DFT results

r2SCAN run on WNiPt6 (space group I4/mmm) finished: ⟨V_Bader⟩(W) = 12.2 Å³, ⟨V_Bader⟩(Ni) = 10.0 Å³, ⟨V_Bader⟩(Pt) = 16.0 Å³
r2SCAN run on Ru2InP (space group Pmmn) finished: ⟨V_Bader⟩(Ru) = 16.4 Å³, ⟨V_Bader⟩(In) = 18.5 Å³, ⟨V_Bader⟩(P) = 12.4 Å³
r2SCAN run on La2PtCu (space group Amm2) finished: ⟨V_Bader⟩(La) = 24.0 Å³, ⟨V_Bader⟩(Pt) = 30.2 Å³, ⟨V_Bader⟩(Cu) = 23.0 Å³
r2SCAN run on Cu3Ag (space group P4/nmm) finished: ⟨V_Bader⟩(Cu) = 11.8 Å³, ⟨V_Bader⟩(Ag) = 16.3 Å³
r2SCAN run on AgZnAl2 (space group R3m) finished: ⟨V_Bader⟩(Ag) = 18.4 Å³, ⟨V_Bader⟩(Zn) = 16.0 Å³, ⟨V_Bader⟩(Al) = 14.5 Å³
r2SCAN run on YSc2SnB (space group P4/mmm) finished: ⟨V_Bader⟩(Y) = 16.3 Å³, ⟨V_Bader⟩(Sc) = 12.9 Å³, ⟨V_Bader⟩(Sn) = 45.0 Å³, ⟨V_Bader⟩(B) = 22.3 Å³
r2SCAN run on BaPd3Au2 (space group P6/mmm) finished: ⟨V_Bader⟩(Ba) = 24.2 Å³, ⟨V_Bader⟩(Pd) = 19.3 Å³, ⟨V_Bader⟩(Au) = 20.5 Å³
r2SCAN+U+rVV10 run on AgCuNpCl6 (space group P-31c) finished: ⟨V_Bader⟩(Ag) = 18.9 Å³, ⟨V_Bader⟩(Cu) = 12.3 Å³, ⟨V_Bader⟩(Np) = 18.3 Å³, ⟨V_Bader⟩(Cl) = 27.9 Å³
r2SCAN run on Sr3Bi2V3O14 (space group P-1) finished: ⟨V_Bader⟩(Sr) = 16.8 Å³, ⟨V_Bader⟩(Bi) = 17.9 Å³, ⟨V_Bader⟩(V) = 7.4 Å³, ⟨V_Bader⟩(O) = 15.2 Å³
r2SCAN run on WMoO6 (space group P21/c) finished: ⟨V_Bader⟩(W) = 8.6 Å³, ⟨V_Bader⟩(Mo) = 8.4 Å³, ⟨V_Bader⟩(O) = 14.1 Å³
r2SCAN run on SnNb3S6 (space group P6_3/mcm) finished: ⟨V_Bader⟩(Sn) = 24.2 Å³, ⟨V_Bader⟩(Nb) = 13.1 Å³, ⟨V_Bader⟩(S) = 24.6 Å³
r2SCAN+rVV10 run on OsO3F2 (space group P2_1/c) finished: ⟨V_Bader⟩(Os) = 9.3 Å³, ⟨V_Bader⟩(O) = 13.9 Å³, ⟨V_Bader⟩(F) = 12.6 Å³
r2SCAN run on La4PtSn3 (space group Pmm2) finished: ⟨V_Bader⟩(La) = 25.6 Å³, ⟨V_Bader⟩(Pt) = 34.1 Å³, ⟨V_Bader⟩(Sn) = 36.4 Å³
r2SCAN+rVV10 run on CsKInCl3 (space group C2/m) finished: ⟨V_Bader⟩(Cs) = 38.9 Å³, ⟨V_Bader⟩(K) = 22.5 Å³, ⟨V_Bader⟩(In) = 32.6 Å³, ⟨V_Bader⟩(Cl) = 36.1 Å³
r2SCAN+U run on CaCoO3 (space group C2/c) finished: ⟨V_Bader⟩(Ca) = 11.2 Å³, ⟨V_Bader⟩(Co) = 6.9 Å³, ⟨V_Bader⟩(O) = 11.7 Å³
r2SCAN+rVV10 run on La5In2Te2 (space group Cmce) finished: ⟨V_Bader⟩(La) = 27.2 Å³, ⟨V_Bader⟩(In) = 38.2 Å³, ⟨V_Bader⟩(Te) = 43.3 Å³